Within LAK + Landauer transport, Mg at the fcc Cu Σ13(431)[-111] STGB (substitutional (Cu replaced), solute loading 3.07 atoms per nm²) (remark: the same calculation in r2SCAN missed its lab check on pure metals' clean boundaries; may not be converged) is found to have an excess specific resistance relative to the clean boundary of -0.001 fΩ m², an area-normalized resistance of 0.146 fΩ m², a mean electron reflection probability of 14.4 % and a Landauer conductance per unit area of 0.9881 ×10¹⁵ S/m².